Calculated properties

DFT-r2SCAN predicts that TiAu6 in I4/mmm has a formation energy of 0.02 eV per atom.

DFT-r2SCAN gives MgFeIr2 in Fm-3m a formation energy of -0.29 eV per atom.

r²SCAN+rVV10 predicts that Bi2SbSe5 in P2/m has a formation energy of -0.34 eV per atom.

DFT-r2SCAN predicts that YSiBO5 in C2/c has a formation energy of -3.13 eV per atom.